- Cl-terminated m-HfO2(-111) (9.2 Cl nm⁻²), reaction Hf(HCOO)3* + Cl* → Hf vacancy + HfCl(HCOO)3(g) at a top Hf atom (originally bonded to 4 O and 3 Cl), 1.31 nm² cell: HSE06-D3(BJ)//r²SCAN+rVV10 (remark: not checked against measurements; includes the strain of a crowded layer; may include a rearrangement of the surface) desorption energy of the etch product 3.40 eV
- HfF4 (100), reaction Hf(SCH3)2* + 2 F* → Hf vacancy + HfF2(SCH3)2(g) at a top Hf atom (originally bonded to 6 F), 1.52 nm² cell: r²SCAN+rVV10 (remark: not checked against measurements; a state may be metastable) desorption energy of the etch product 4.10 eV
- LaF3(0001), reaction La(NH3)2* + 3 F* → La vacancy + LaF3(NH3)2(g) at a top La atom (originally bonded to 9 F), 1.33 nm² cell: r²SCAN+rVV10 (remark: not checked against measurements; a state may be metastable) desorption energy of the etch product 5.62 eV
- fluorinated (110) face of rutile-phase SnO2 carrying 9.3 fluorine atoms per square nanometer, reaction Sn(hfac)4* → Sn vacancy + Sn(hfac)4(g) at a top Sn atom (originally bonded to 5 O and 1 F), 1.29 nm² cell: rev-vdW-DF2//r²SCAN+rVV10 (remark: not checked against measurements; a state may be metastable; crowded by its periodic images; sensitive to the slab's thickness; the last uptake includes an O atom's return to its site) desorption energy of the etch product 1.06 eV
- adsorbate-free amorphous Al2O3, reaction Al(HCOO)3* + 3 H* (on O) → Al vacancy holding 3 H + Al(HCOO)3(g) at a top Al atom (originally bonded to 3 O), 1.11 nm² cell: r²SCAN+rVV10 (remark: not checked against measurements; one patch of a glass that a learned potential made) desorption energy of the etch product 4.19 eV
- (01-12) face of α-AlF3 after addition of one AlF3 formula unit, reaction Al(hfac)2* + F* → AlF(hfac)2(g) at the added Al atom (originally bonded to 5 F), 1.92 nm² cell: ωB97M-V//r²SCAN+rVV10 (remark: not checked against measurements; crowded by its periodic images) desorption energy of the etch product 3.78 eV
- fluorinated β-Ga2O3(010), with 11.6 F per nm², reaction GaCl2* + F* → Ga vacancy + GaFCl2(g) at a top Ga atom (originally bonded to 3 F and 2 O), 1.37 nm² cell: ωB97M-V//r²SCAN+rVV10 (remark: not checked against measurements; a state may be metastable; the surface is metastable, as it has a lower form) desorption energy of the etch product 4.49 eV
- SnF4 (001), reaction Sn(acac)* + 3 F* → Sn vacancy + SnF3(acac)(g) at a top Sn atom (originally bonded to 6 F), 1.65 nm² cell: ωB97M-V//r²SCAN+rVV10 (remark: not checked against measurements) desorption energy of the etch product 4.46 eV